DFT results

When Pd6In2SnSb (P-6m2, no. 187) is calculated with HSE06, the calculated electronic band gap is 0.00 eV. When CuSiAsS (R3m, no. 160) is calculated with TASK, the energy at which optical absorption first reaches 10 per micrometre is 2.382 eV, the reflectance R at λ = 589 nm is 29.07 %, the RI at 589 nm is 3.288, the imaginary refractive index (589 nm) is 0.391, the RI at 193 nm is 2.259 and the imaginary refractive index (193 nm) is 1.722.